Computed values

| compound | symmetry | method | net spin moment [μB per atom] |
|---|---|---|---|
| VBaLiS4 | #40 | DFT (PBE) | 0.0 |